Computed values

## the reaction C2H2* → 2 CH* on Ir(111) precovered with 16.5 Si per nm², 1.03 nm² cell
rev-vdW-DF2 results
remark: this method missed its lab check on clean surfaces' barriers; the surface itself rearranges; the layer rearranges into a lower form than its reference; the layer has a lower arrangement that the search missed; the layer is metastable
reverse activation barrier from the separately adsorbed products: 3.17 eV

## gaseous Mo(CO), name: carbonylmolybdenum
r2SCAN-D4//ωB97X-D3(BJ) results
remark: not checked against measurements; a ground state's spin is unsure
adiabatic electron affinity: 0.76 eV
anion vertical detachment energy: 0.76 eV

## an isolated pair of neutral Zr and Os atoms, lowest electronic state found, classical scattering by the repulsive part of the potential, by centre-of-mass energy
scalar-relativistic ωB97M-V results
remark: not checked against measurements
momentum-transfer cross section (at 100 eV): 4.71 Å²
momentum-transfer cross section (at 300 eV): 3.23 Å²
momentum-transfer cross section (at 1000 eV): 1.92 Å²
momentum-transfer cross section (at 3000 eV): 1.07 Å²

## bare Cu(111) slab, one impact of a neutral 15 eV Ar atom, θ$_{i}$ = 0° from the normal, aim point 0.1 Å off the center of the widest top-layer gap, impact parameter b = 1.36 Å (top Cu) and 1.47 Å (top Cu), T$_{slab}$ = 0 K, depth = 0 at the topmost host atom, positive downward
r2SCAN molecular dynamics results
remark: one trajectory, not a mean
distance from the projectile to its nearest atom (at 65.5 fs): 2.35 Å
distance from the projectile to its nearest atom (at 88.9 fs): 2.90 Å
distance from the projectile to its nearest atom (at 110.4 fs): 3.29 Å
distance from the projectile to its nearest atom (at 130.5 fs): 3.74 Å
distance from the projectile to its nearest atom (at 150.5 fs): 4.24 Å

## bare molybdenum(110), reaction Mo(NtBu)2(NMe2)2 → Mo(NtBu)(NMe2)2* + NtBu* (Mo(NtBu)2(NMe2)2 = bis(tert-butylimido)bis(dimethylamido)molybdenum) at a full inhibitor layer of (dimethylamino)trimethylsilane (bound by SiMe3(NMe2) → SiC5H14N* + ½ H2; 2.0 per nm²), less one molecule per cell,, 1.54 nm² supercell
r2SCAN+rVV10 results
remark: not checked against measurements; the inhibitors move aside, over an unknown barrier
transition-state energy (relative to the separated reactants): -2.80 eV
activation barrier (from the adsorbed state): 0.47 eV
shift of the transition-state energy by the inhibitor (inhibited less uninhibited surface, each at its best site): 2.03 eV
reaction energy (from the separated reactants to the adsorbed products): -3.46 eV

## tetragonal P4mm KNbO$_{3}$(001) ferroelectric capacitor with Pd(001) electrodes under short-circuit boundary conditions, 16 cation planes thick, ending in NbO2 below and KO above, fcc Pd strained to fit the film, abrupt single-domain model, polarized toward the top interface
r2SCAN+rVV10 results
remark: not checked against measurements
out-of-plane strain in the film's middle (relative to the bulk at the same in-plane lattice): 0.4 %
mean out-of-plane polar cation-anion offset in the bulk: 0.14 Å

## melt-quenched amorphous InGaZnO$_{4}$ (quench rate 270 K/ps), Ga atom (bonded to 4 O; 3.90 Å from the defect) at an O vacancy (charge 0; the missing O was bonded to 2 In and 1 Ga; nearest metals In at 1.7 Å, In at 1.8 Å, Ga at 2.4 Å, Ga at 3.5 Å and In at 3.7 Å)
HSE06 on r2SCAN geometries results
remark: such values missed their lab check; a learned potential made the glass; includes a lasting rearrangement of the glass
quadrupole coupling C_Q of ⁷¹Ga: -14.6 MHz

## a-Si$_{3}$N$_{4}$ surface bearing 4.3 NH$_{2}$ groups and 4.3 NH groups per nm², reaction [C8H17O3P]H* + MoCl5 → [C8H17O3P]MoCl4* + HCl at a full inhibitor layer of octylphosphonic acid (bound by OctPO3H2 + NH2* → PC8H18O3* + NH3; 4.3 per nm²), less one molecule per cell,, 1.16 nm² supercell
HSE06-D3(BJ)//r2SCAN+rVV10 results
remark: not checked against measurements; an unconfirmed saddle; its edge-sharing tetrahedra may be unusually reactive; one patch of a glass that a learned potential made; the reference layer relaxed to a lower form; the slab has a lower form
transition-state energy (relative to the separated reactants): 0.52 eV
activation barrier (from the adsorbed state): 1.18 eV